Simulation summary

Formula & Space group & Functional & Remark & Formation energy referenced to the R3m phases of In$_{4}$GaAs$_{5}$ and In$_{4}$AlAs$_{5}$ [meV atom⁻¹] \\
\hline
monoclinic ordered In$_{0.8}$Al$_{0.1}$Ga$_{0.1}$As & Pm & DFT-LDA & doubtful: it includes the strain energy of another functional's geometry & 0.370 \\